{"compound": "SrAl4O7", "space_group": "C2/c", "system": "vanadium-on-Sr substitution, 1 out of 4", "method": "r²SCAN", "remark": "doubtful", "calculated width of the largest electronic gap close to EF [eV]": 2.099, "experiment": "SrAl4O7 (C2/c): optical gap = 5.11 eV (powder, doped with 15% Dy3+, combustion synthesis, UV absorption)"}
{"compound": "(110) WPt2Cu surface", "space_group": "P4/mmm", "system": "5.9 Å thin film", "method": "PBEsol", "average DOS within approximately ±0.2 eV of the Fermi level [states/eV per atom]": 0.592}
{"compound": "Fe7NiB4", "space_group": "Amm2", "system": "neutral B vacancy (V_B), supercell size: 36 atoms, reference: pure elements", "method": "r2SCAN+rVV10", "remark": "doubtful: it includes the strain energy of another functional's geometry", "formation enthalpy [eV]": 1.5}
{"compound": "alpha-NiMoO4", "space_group": "C2/m", "system": "Ir substituting for Mo (site 2 of 2), 1 in 4", "method": "LDA+U", "remark": "doubtful: the moment doesn't fit the electron count, so bands are partly filled on this k-mesh", "total spin moment per cell [Bohr magnetons]": 7.662, "maximum spin magnetic moment on a single atom [Bohr magnetons]": 1.666}